First-principles data

grain boundary diffusion of Nb in bcc Mo along the Σ3(112)[1-10] symmetric tilt boundary
functional: DFT (PBEsol)
remark: the same calculation in r2SCAN missed its lab check
segregation energy from its most stable site in bulk Mo (negative if bound): 0.05 eV